DFT results

Within r²SCAN, SrRh3P2 (C2/m) is found to have a modulus of rigidity of 68 GPa and a Young's modulus (Y) of 179 GPa.
YCuAl (P-62m) was studied in r²SCAN, where its modulus of rigidity equals 45 GPa and its Young's modulus (Y) equals 116 GPa.
Within r2SCAN+U, FeIn(BO3)2 (R-3) is found to have a modulus of rigidity of 88 GPa and a Young's modulus (Y) of 229 GPa.
hexagonal Hf4ZnN3 (P63/mmc) was studied in r²SCAN, where its modulus of rigidity equals 116 GPa and its Young's modulus (Y) equals 291 GPa.
Within r²SCAN, monoclinic CoHf2As (P21/m) is found to have a modulus of rigidity of 87 GPa and a Young's modulus (Y) of 217 GPa.
Within r²SCAN, orthorhombic Ni2TiB4 (Immm) is found to have a modulus of rigidity of 170 GPa and a Young's modulus (Y) of 420 GPa.
D019 SnNi3 was studied in r²SCAN, where its modulus of rigidity equals 74 GPa and its Young's modulus (Y) equals 197 GPa.
Within r²SCAN, Zr6CN3 (R3) is found to have a modulus of rigidity of 111 GPa and a Young's modulus (Y) of 280 GPa.
orthorhombic Zr8Cr8Ag7NaS32 (Fmm2) was studied in r²SCAN, where its modulus of rigidity equals 25 GPa and its Young's modulus (Y) equals 68 GPa.
orthorhombic GeIrTe (Pbca) was studied in r²SCAN, where its modulus of rigidity equals 93 GPa and its Young's modulus (Y) equals 227 GPa.
hexagonal GaInZn2O5 (P63/mmc) was studied in r²SCAN, where its modulus of rigidity equals 57 GPa and its Young's modulus (Y) equals 154 GPa.
Li24PbMn3Cl32 (I4/mmm) was studied in r2SCAN+U, where its modulus of rigidity equals 19 GPa and its Young's modulus (Y) equals 46 GPa.
Within r²SCAN, hexagonal Pt2LuB (P6222) is found to have a modulus of rigidity of 57 GPa and a Young's modulus (Y) of 154 GPa.
orthorhombic HfCuTlS3 (Cmcm) was studied in r2SCAN+rVV10, where its modulus of rigidity equals 32 GPa and its Young's modulus (Y) equals 79 GPa.
Within r²SCAN, LiSc2Te3 (Immm) is found to have a modulus of rigidity of 33 GPa and a Young's modulus (Y) of 81 GPa.
triclinic W12Al7PtO48 (P1) was studied in r²SCAN, where its modulus of rigidity equals 37 GPa and its Young's modulus (Y) equals 82 GPa.